DFT results

We ran SOGGA11 on Cu2ZnGeS2Se2 (Fmm2) and found that its formation energy is -0.25 eV/atom.
When CdHg5SSe5 (P3m1) is calculated with CAM-B3LYP, the theoretical band gap is 2.42 eV.